When BiCuPdS3(010) surface [P2_12_12_1, orthorhombic] (outermost layer BiCuPdS3, subsurface BiCuPdS3, pattern: 2 of 2 that end so, from the bulk band edges) is calculated with DFT-HSE06, the IP is 5.79 eV. We ran r2SCAN+rVV10 with HSE06 band edges on substitutional Al on the Zn site (Al_{Zn}) in ordered Cd0.5Zn0.5Te [P-4m2, tetragonal] and found that its donor level (1+/0) above Ev is 1.80 eV and its donor level (1+/0) below Ec is 0.01 eV. We ran r2SCAN+rVV10 on Nd2BiN [P4/nmm, tetragonal] and found that its density of states at the Fermi energy including spin-orbit interaction is 0.11 per eV per atom. We ran DFT-r2SCAN on Cu6GeWS8(10-10) surface [P6_3mc, hexagonal] (outermost layer a half-occupied layer of Cu4S4, subsurface CuWS2) and found that its tensile surface stress τ averaged over in-plane directions is -0.4 N/m. When a Sr-on-Sc antisite (Sr_{Sc}) in SrSc2F8 [C2/m, monoclinic] (in the growth environment that most promotes this defect) is calculated with r2SCAN with HSE06 band edges (remark: further charges may be stable), the E_f(q = 0, EF = E_VBM) is 1.65 eV and the E_f(q = -1, EF = E_VBM) is 3.85 eV. When Sr on Pt's site in Sr8PtSi2O14 [C2] is calculated with r2SCAN with HSE06 band edges (remark: further charges may be stable), the ZPL energy for electron capture by the -1 charge state is 2.55 eV, the Franck–Condon relaxation energy on electron trapping by the -1 charge state is 1.42 eV, the average phonon energy for electron capture in charge state -1 is 43 meV, the Huang–Rhys factor (lower bound) for electron capture in the -1 charge state is 33.1, the classical electron capture barrier ΔEb (initial charge -1) is 0.23 eV and the emission peak energy for radiative electron capture in charge state -1 is 1.13 eV. We ran r2SCAN with HSE06 band edges on Ru on C's site in Si2(CN2)N2 [Aea2] and found that its double acceptor level (1-/2-) above Ev is 4.36 eV, its double acceptor level (1-/2-) below Ec is 1.41 eV, its triple acceptor level (2-/3-) above Ev is 4.97 eV, its triple acceptor level (2-/3-) below Ec is 0.80 eV, its transition level (3-/4-) above Ev is 5.46 eV and its transition level (3-/4-) below Ec is 0.31 eV. When the (101) surface of Cu2PSe4 [I-42m] (ending in Se over Cu) is calculated with DFT-r2SCAN, the outward relaxation of surface Se atoms relative to the slab center is 0.09 Å. We ran DFT-r2SCAN on La3NiSi3(011) surface [Imm2, orthorhombic] (outermost layer La, subsurface La, Si and Ni and, on the other side, outermost layer La, subsurface Si and Si) and found that its mean surface energy γ is 1.29 J m-2 and its azimuthally averaged mean surface stress (tensile > 0) is 0.8 N/m. We ran r2SCAN+U on Ni(BF4)F(010) surface [C2/c, monoclinic] (outermost layer 2 F, subsurface B, from the bulk band edges) and found that its IP is 8.99 eV. We ran DFT-r2SCAN on BaZn2(110) surface [C2/c, monoclinic] (outermost layer Ba, subsurface Zn) and found that its outward relaxation of surface Ba atoms relative to the slab center is 0.12 Å. We ran DFT-r2SCAN on a single iridium impurity atom in B31 NiSi (remark: it replaces Ni; with a chemical potential of -0.85 eV for the replaced atom) and found that its solution energy relative to the elemental solute is -1.41 eV. We ran r2SCAN with HSE06 band edges on the Sn vacancy (V_{Sn}) in ordered ZnSn0.5Si0.5P2 [I-4, tetragonal] (remark: further charges may be stable) and found that its double donor level (2+/1+) above Ev is 0.50 eV, its double donor level (2+/1+) below Ec is 1.45 eV, its donor level (1+/0) above Ev is 0.85 eV, its donor level (1+/0) below Ec is 1.09 eV, its transition level (0/3-) above Ev is 1.58 eV and its transition level (0/3-) below Ec is 0.37 eV. When H at an interstitial site (H_{i}) in BaY2O4 [Pnma, orthorhombic] is calculated with r2SCAN with HSE06 band edges, the transition level (1+/1-) above Ev is 3.68 eV and the transition level (1+/1-) below Ec is 1.16 eV. We ran r2SCAN+U on the neutral Mn vacancy (V_{Mn}) in La3Mn2Sb3O14 [R-3m, rhombohedral] (Wyckoff 3a, (x, y, z) = (0, 0, 0), Mn-rich chemical potentials) and found that its net moment change is 3 μB. When La11V4O26 [P-1, triclinic] is calculated with r2SCAN+U, the closest V–O contact distance is 1.69 Å and the closest La–O contact distance is 2.29 Å. We ran r2SCAN with HSE06 band edges on substitutional S on the N site (S_{N}) in Ba2VN3 [Cmce, orthorhombic] (8f site at (0, 0.1, 0.37)) (remark: further charges may be stable) and found that its ZPL energy for hole capture by the 0 charge state is 1.99 eV, its relaxation energy E_rel (hole capture, initial charge 0) is 0.39 eV, its ⟨ħω⟩ (h⁺ capture, initial q = 0) is 84 meV, its Huang–Rhys factor (lower bound) for hole capture in the 0 charge state is 4.6, its crossing-point barrier for nonradiative multiphonon hole capture by the center in charge state 0 is 1.64 eV and its photoluminescence peak energy for radiative recombination of a valence-band hole with the defect in charge state 0 is 1.60 eV. We ran r2SCAN+rVV10 on a random alloy of Mg0.378Zn0.622Se [F-43m] and found that its enthalpy of mixing is 13.1 meV atom⁻¹, its alloy interaction parameter is 0.112 eV per shared site, its theoretical density is 4.50 g/cm^3 and its excess volume relative to Vegard's law is 0.0 %. When Ti10Si7(10-10) surface [P-31m, trigonal] (outermost layer 2 Si, subsurface 2 Ti) is calculated with DFT-r2SCAN, the tensile surface stress τ averaged over in-plane directions is 2.6 N/m. We ran r2SCAN with HSE06 band edges on a Ga-on-Al antisite (Ga_{Al}) in Ga3Al2P3S3 [Pmm2, orthorhombic] and found that its donor level (1+/0) above Ev is 0.19 eV and its donor level (1+/0) below Ec is 2.48 eV. We ran r2SCAN+rVV10 with HSE06 band edges on F on Se's site in AgAlSiSe4 [I-4] and found that its number of unpaired electrons (q = +1) is 0.00, its number of unpaired electrons (q = 0) is 1 and its number of unpaired electrons (q = -1) is 0.00. When the (010) surface of alpha-Bi2O3 [P21/c] (ending in O over Bi) is calculated with DFT-r2SCAN, the tensile surface stress τ averaged over in-plane directions is 0.5 N/m. When substitutional Li on the Zn site (Li_{Zn}) in ZnGa2S4 [P-42m, tetragonal] (in the growth environment that most promotes this defect) is calculated with r2SCAN with HSE06 band edges (remark: further charges may be stable), the midgap formation energy is 0.30 eV. We ran DFT-r2SCAN on Mn3Ni(10-10) surface [P6_3/mmc, hexagonal] (outermost layer 2 Mn, subsurface MnNi) and found that its tensile surface stress τ averaged over in-plane directions is 0.2 N/m.